First-principles data

C18H10Cl2O2Se2 [P-1], under an applied pressure of 4 GPa | rVV10 | electron effective mass 3.36 electron masses
C8H16N2O8S2 [P-1], ε_[001] = -1.5%, uniaxial | HISS (remark: doubtful) | electron effective mass 3.68 electron masses
CFC-12 (CCl2F2) [Fdd2] | rev-vdW-DF2 | electron effective mass 2.74 electron masses
Ag2AlGaSe6Zn2 [P1], uniaxial strain ∥ [010]: -4.5%, transverse dimensions constant | DFT-HSE06 | electron effective mass 0.15 electron masses
Sc2GeSe4 [P1], P1 order with 61% unlike pairs | DFT-r2SCAN | electron effective mass 1.09 electron masses
CCuNO [P21/m], (001)-plane biaxial strain: -0.75% | HSE06+D3 | electron effective mass 1.25 electron masses
C4H10N2O4 [P212121], (001)-plane biaxial strain: -0.5% | rVV10 | electron effective mass 3.37 electron masses
CaZnCdSeO6 [R3] | LMBJ | electron effective mass 0.48 electron masses
BiO3Sc [C2/m] | N12 | electron effective mass 1.24 electron masses
Sn4AtI7 [Cm] | optB86b-vdW | electron effective mass 0.30 electron masses
AlGaIn2P4 [R3m], (0001)-plane biaxial strain: -0.8% | DFT-r2SCAN | electron effective mass 0.14 electron masses
C18H24N2O4 [P-1], under an applied pressure of 1 GPa | HSE06+D3 (remark: doubtful) | electron effective mass 1.11 electron masses
AsBa2BiLi2 [P-6m2] | DFT-HSE06 (remark: doubtful) | electron effective mass 0.19 electron masses
Br4HK5 [R-3m] | DFT-r2SCAN | electron effective mass 0.42 electron masses
Pb2ScO3F [P4/nmm] | WC | electron effective mass 0.43 electron masses
Mg3La2O6 [R3m] | AM05 | electron effective mass 0.57 electron masses
monosilane (SiH4) [C2/c] | DFT (LDA) | electron effective mass 0.60 electron masses
cubic double perovskite O6Pb2ScTa, under an applied pressure of 3 GPa | DFT-HSE06 | electron effective mass 0.28 electron masses
SnCdTe2 [R3m] | MS2 | electron effective mass 0.47 electron masses
IrO6Sc3 [R-3] | DFT-r2SCAN (remark: doubtful) | electron effective mass 2.52 electron masses
Zn4AlGaO7 [P63/mmc], +3% biaxial strain in the (0001) plane | DFT-PBEsol | electron effective mass 0.20 electron masses
AlGaN2 [Cm], (100)-plane biaxial strain: +1.5% | DFT-PBEsol | electron effective mass 0.23 electron masses
AgF4Y [P4/mmm] | DFT-HSE06 | electron effective mass 0.58 electron masses
CdLi2STe [P3m1], (0001)-plane biaxial strain: +1.5% | DFT (LDA) | electron effective mass 0.15 electron masses